Task: estimate the DFT (r2SCAN) result for B trapped at a vacancy of N in dititanium nitride (space group P4₂/mnm) (B next to 6 Ti) (remark: rough, from a coarse k-mesh).
Answer: relaxation volume 5.9 Å³